Calculated properties

Task: estimate the DFT (LDA) result for Ag$_3$Au$_3$Sn$_2$ (#25).
Answer: electronic DOS in a window of about ±0.2 eV centered on the Fermi energy 0.272 states/eV per atom